Calculated properties

Crystal, Symmetry, System, Functional, Remark, Absolute Seebeck coefficient S(T = 600 K) at doping level N = 1e+18 cm⁻³ [μV/K], Absolute Seebeck coefficient S(T = 600 K) at doping level N = 1e+19 cm⁻³ [μV/K], Absolute Seebeck coefficient S(T = 600 K) at doping level N = 1e+20 cm⁻³ [μV/K], Absolute Seebeck coefficient S(T = 600 K) at doping level N = 1e+21 cm⁻³ [μV/K]
chalcopyrite CuAlS2, No. 122, p-type conduction, r2SCAN + spin-orbit coupling, -, 727, 529, 338, 180
La2SiO4Se, No. 57, p-type conduction, r2SCAN + spin-orbit coupling, -, 711, 512, 314, 117
CsTbS2, No. 194, p-type conduction, r2SCAN + spin-orbit coupling, -, 683, 485, 292, 131
InV3O9, C2/c, electrons, r2SCAN + spin-orbit coupling, -, -733, -535, -337, -139
Nd2Ti2O5S2, No. 139, electron carriers, HSE, -, -628, -430, -233, -59
NaMgF3, No. 62, p-type conduction, HSE06 + spin-orbit coupling, "The holes are so heavy that they may hop rather than move in bands, which the calculation assumes", 937, 739, 540, 342
rock-salt CaSe, -, electron carriers, r2SCAN + spin-orbit coupling, -, -586, -388, -199, -62
Sc2SeS2, Immm, holes, HSE06 + spin-orbit coupling, -, 579, 386, 223, 101
MgCd2ZnTe4, No. 82, p-type conduction, r2SCAN + spin-orbit coupling, -, 583, 386, 199, 72
Zn2Pt3O8, No. 12, electron carriers, r2SCAN + spin-orbit coupling, -, -728, -530, -333, -145
Ga2AlN3, No. 44, p-type conduction, r2SCAN + spin-orbit coupling, -, 742, 544, 348, 169
InSeF, No. 12, p-type conduction, r2SCAN + spin-orbit coupling, -, 661, 463, 268, 87